Simulation summary

cubic Fe<sub>2</sub>Rh (space group Fd-3m, #227) was studied in rev-vdW-DF2, where its volume equals 12.0 Å^3/atom.